r2SCAN gives a (11-20) film of HfZrBiSb (about 10 Å thick, with Sn for the outermost Bi) a work function Φ of 4.0 eV.
GAM predicts that the (010) surface of ZrGe [Cmcm] (10.1 Å film) has a density of electronic states g(E) within roughly 0.2 eV on either side of the Fermi level of 0.670 states/eV per atom.
r2SCAN predicts that Fe substituting for Rh (next to 12 Ir) in Ir7Rh3 [P-1] (1 in 9) has a density of electronic states g(E) within roughly 0.4 eV on either side of the Fermi level of 1.024 states/eV per atom, a spin polarisation of the electronic states near the Fermi level of 2.76 %, a net spin magnetization integrated over the cell of 3.007 μB and a highest spin moment of any atom of 3.208 μB.
r2SCAN gives a neutral native Zr interstitial in FeSn2Zr6 [P-62m] (27-atom cell) a largest displacement of a host atom of 0.622 Å.